Simulation summary

formula	space group	system	method	remark	thermopower at 600 K for a doping level of 1e+18 cm⁻³ [uV/K]	thermopower at 600 K for a doping level of 1e+19 cm⁻³ [uV/K]	thermopower at 600 K for a doping level of 1e+20 cm⁻³ [uV/K]	thermopower at 600 K for a doping level of 1e+21 cm⁻³ [uV/K]
Ag2CdO4	I4_1/amd, tetragonal	conduction electrons	r2SCAN + spin-orbit coupling	The undoped crystal's own electrons and holes change the coefficient by 10 μV/K or more up to 10¹⁸ per cm³ at 600 K and up to 10¹⁹ at 900 K, and the second set's often at heavier doping and lower temperature too. Those values hang on the gap, and on giving electrons and holes the same relaxation time. r2SCAN usually makes a gap too narrow. HSE06 gives these bands a gap of 1.99 eV	-661	-526	-329	-139
O2Rb2	Immm, orthorhombic	conduction electrons	HSE06 + spin-orbit coupling	-	-600	-402	-211	-60
As6Pt4Sr	C2/c, monoclinic	conduction electrons	r2SCAN + spin-orbit coupling	The undoped crystal's own electrons and holes change the coefficient by 10 μV/K or more up to 10¹⁹ per cm³ at 600 K and up to 10¹⁹ at 900 K, and the second set's often at heavier doping and lower temperature too. Those values hang on the gap, and on giving electrons and holes the same relaxation time. r2SCAN usually makes a gap too narrow. HSE06 gives these bands a gap of 0.49 eV	-132	-284	-141	-43
CaN10Si7	Pc, monoclinic	valence-band holes	r2SCAN + spin-orbit coupling	-	761	562	365	172